Formula & Symmetry & Method & Result \\
\hline
monoclinic HfTi₂Te₄ & C2/m, No. 12 & r²SCAN+rVV10 & elastic constant C44 38.4 GPa; elastic constant C55 35.4 GPa; elastic constant C66 53.7 GPa; elastic constant C15 -11.5 GPa; elastic constant C25 4.6 GPa; elastic constant C35 7.1 GPa \\
monoclinic Ba₃ZnIrO₆ & C2/c, No. 15 & r²SCAN & elastic constant C46 -21.4 GPa \\
monoclinic YAu₂Al₃ & C2/m, No. 12 & r²SCAN & elastic constant C46 -2.4 GPa \\
orthorhombic Mg₈B₅N₁₀I & Imma, No. 74 & r²SCAN & elastic constant C11 200 GPa; elastic constant C12 55.0 GPa; elastic constant C13 59.2 GPa; elastic constant C22 108 GPa; elastic constant C23 46.2 GPa; elastic constant C33 129 GPa \\